the orthorhombic antipolar polymorph of ZrO<sub>2</sub> with Pbca symmetry (clamped to the polar phase's (111) plane at -2% biaxial strain, in its own lowest orientation) was studied in r2SCAN+rVV10 (remark: not checked against measurements), where its min(a<sub>pc</sub>, b<sub>pc</sub>, c<sub>pc</sub>) equals 5.004 angstrom, its intermediate pseudocubic lattice constant equals 5.048 angstrom and its longest edge of the pseudocubic cell equals 5.222 angstrom.
charge-compensated Dy-doped tetragonal Hf<sub>0.5</sub>Zr<sub>0.5</sub>O<sub>2</sub> (P42/nmc) with Dy on 6.25% of cation sites and vacancies on 1.56% of O sites (stress-free, one quasi-random Hf15Zr15Dy2O63 cell) was studied in HSE06 (remark: not checked against measurements), where its min(a<sub>pc</sub>, b<sub>pc</sub>, c<sub>pc</sub>) equals 5.085 angstrom, its intermediate pseudocubic lattice constant equals 5.094 angstrom and its longest edge of the pseudocubic cell equals 5.176 angstrom.
Within PBEsol, O-deficient, Co-doped monoclinic Hf<sub>0.5</sub>Zr<sub>0.5</sub>O<sub>2</sub> (P21/c), 6.25% of cation sites holding Co and 3.12% of O sites empty for charge neutrality (stress-free, one quasi-random Hf15Zr15Co2O62 cell) (remark: not checked against measurements) is found to have a min(a<sub>pc</sub>, b<sub>pc</sub>, c<sub>pc</sub>) of 5.121 angstrom, an intermediate pseudocubic lattice constant of 5.169 angstrom and a longest edge of the pseudocubic cell of 5.286 angstrom.
antipolar orthorhombic (Pbca) Hf0.5Zr0.5O2 with Si on 12.5% of the cation sites (stress-free, one quasi-random Hf14Zr14Si4O64 cell) was studied in r2SCAN+rVV10 (remark: not checked against measurements), where its min(a<sub>pc</sub>, b<sub>pc</sub>, c<sub>pc</sub>) equals 5.010 angstrom, its intermediate pseudocubic lattice constant equals 5.055 angstrom and its longest edge of the pseudocubic cell equals 5.200 angstrom.